## Hf3CO2 (space group Immm), -1% biaxial strain in the (001) plane
GGA-PBEsol results
near-Fermi-level density of states (DOS, window half-width ≈ 0.2 eV): 0.301 states/eV per atom
E_strain: 2.674 meV per atom
mean in-plane stress (negative in compression): -3.702 GPa

## Na2Fe2OTe2 (space group #139)
r²SCAN results
theoretical density: 5.067 g/cm³
nearest-neighbor distance averaged over all atoms: 2.475 angstrom
a-axis lattice constant: 4.248 angstrom
unit cell dimension c: 15.58 angstrom
average nearest-neighbor distance at the 9-coordinate Te site: 3.008 angstrom

## MoWGe2Si2 (space group Cmmm)
LDA results
near-Fermi-level density of states (DOS, window half-width ≈ 0.2 eV): 0.155 states/eV per atom

## Ti6ZnGa (space group Pm-3)
HSE results
wavenumber of the lowest-lying optical phonon at the Brillouin zone centre (negative if imaginary): 149.4 cm^-1